Calculated properties

[r2SCAN] intermetallic Rh₂ZrAl (I4/mmm, No. 139): colour CIELAB (L*) = 73, colour CIELAB (a*) = 1, colour CIELAB (b*) = 6, colour CIELAB (C*) = 6
[r2SCAN] magnesium palladium telluride MgPdTe (F-43m, No. 216) (remark: metallic, and in good metals electrons carry most of the heat): bulk over shear modulus = 3.42, longitudinal sound speed = 4.16 km/s, transverse sound speed = 1.91 km/s, mean sound speed = 2.15 km/s, Debye temperature = 231 K, minimum lattice thermal conductivity = 0.58 W/(m K)
[r²SCAN+rVV10] LaAc2ThP4 (P2/m): plasma frequency = 3.40 eV, rms Fermi velocity = 7.10 ×10⁵ m/s, resistivity times mean free path = 30.3 ×10⁻¹⁶ Ω m², lowest plasma frequency = 3.32 eV, highest plasma frequency = 3.46 eV, resistivity times mean free path along best axis = 29.2 ×10⁻¹⁶ Ω m²
[r2SCAN] thulium vanadium oxide TmVO₄ (I4₁/a, No. 88): electrons per atom (filled shells, Tm 5d) = 1.1, band centre from the valence band top (filled shells, Tm 5d) = -3.16 eV, electrons per atom (filled shells, V 3d) = 2.9, band centre from the valence band top (filled shells, V 3d) = -3.40 eV, electrons per atom (filled shells, O 2p) = 4.8, band centre from the valence band top (filled shells, O 2p) = -2.33 eV
[r2SCAN] intermetallic Ba₂Ag₂Zn₁₅ (R-3m, No. 166): width of hyperbolic range = 0.00 eV, mean interband ε2 from 800 to 2500 nm = 60
[r2SCAN] yttrium palladium silicide Y₃Pd₄Si₄ (Immm, No. 71): absorption of a small sphere in water (400 to 700 nm) = 13 μm²/μm³, absorption of a small sphere in water (700 to 1350 nm) = 6.0 μm²/μm³
[r2SCAN] intermetallic Sc₅HfCu₆ (Cmmm, No. 65): mean Bader charge (Sc) = 1.50 e, mean Bader charge (Hf) = 1.34 e, mean Bader charge (Cu) = -1.47 e
[r²SCAN+U] cesium uranium fluoride Cs₂UF₆ (P-3m1, No. 164): other spins edge below the valence band top = 4.05 eV, other spins edge above the conduction band bottom = 0.55 eV
[r2SCAN] intermetallic HfZr₆Rh₂ (C2/m, No. 12): elastic constant (C11) = 190 GPa, elastic constant (C12) = 94.1 GPa, elastic constant (C13) = 80.3 GPa, elastic constant (C22) = 177 GPa, elastic constant (C23) = 86.7 GPa, elastic constant (C33) = 170 GPa
[r²SCAN+rVV10] B2 UBi: band centre from the Fermi level (filled shells, Bi 6p) = -2.47 eV
[HSE06] C₁₂H₉AuCl₃N₃ (P-1, No. 2): theoretical band gap = 2.34 eV
[r²SCAN+U] lithium cadmium molybdenum fluoride Li₂CdMoF₈ (C2/m, No. 12): electron density of states mass = 14 m_e, effective density of conduction states at 300 K = 1.3e+21 per cm³, distance to the next conduction band of its spin = 2.39 eV, distance to the conduction bottom of the other spin = 1.09 eV, hole mass = 12 m_e, hole density of states mass = 7.2 m_e
[r2SCAN] Y2VZnN (P4/mmm): site moments (V) = 1.50 μB, site moments (Zn) = -0.10 μB, site moments (N) = -0.14 μB
[r²SCAN+U+rVV10] plutonium titanium bromide PuTiBr₆ (C2/m, No. 12): mean Bader charge (Pu) = 1.92 e, mean Bader charge (Ti) = 1.81 e, mean Bader charge (Br) = -0.62 e
[r2SCAN] intermetallic RuRh₆Pt₅ (Immm, No. 71): electrons per atom (filled shells, Ru 4d) = 7.1, band centre from the Fermi level (filled shells, Ru 4d) = -3.18 eV, electrons per atom (filled shells, Rh 4d) = 8.2, band centre from the Fermi level (filled shells, Rh 4d) = -2.95 eV, electrons per atom (filled shells, Pt 5d) = 8.8, band centre from the Fermi level (filled shells, Pt 5d) = -3.96 eV
[r²SCAN+rVV10] Sr₄SbAsN (Cmcm, No. 63): electrons per atom (filled shells, Sb 5s) = 1.8, band centre from the Fermi level (filled shells, Sb 5s) = -7.83 eV, electrons per atom (filled shells, Sb 5p) = 4.8, band centre from the Fermi level (filled shells, Sb 5p) = -0.88 eV, electrons per atom (filled shells, As 4s) = 1.8, band centre from the Fermi level (filled shells, As 4s) = -8.89 eV